Computed values

[DFT (PBE)] In3Al5O12 (space group P1, No. 1): ΔH_mix relative to In2O3 (Pbcn) and Al2O3 (Pbcn) = 29.80 meV atom⁻¹